{"compound": "Mg4PtO6", "space_group": "C2/m", "method": "r²SCAN", "volume [A^3/atom]": 10.2}
{"compound": "Cs7BiTe", "space_group": "Amm2", "method": "rev-vdW-DF2", "net magnetization [μ_B/atom]": 0.00}
{"compound": "WSe2 (tungsten(IV) selenide)", "space_group": "P-62c, hexagonal", "method": "optB86b-vdW", "crystal density [g/cm3]": 8.79, "energy relative to competing phases [meV/atom]": 14, "lab value": "WSe2 (hexagonal, P63/mmc): density 9 g/cm³"}
{"compound": "Al2SiO5", "space_group": "Pnnm", "method": "r²SCAN", "net magnetization [μ_B/atom]": 0.00}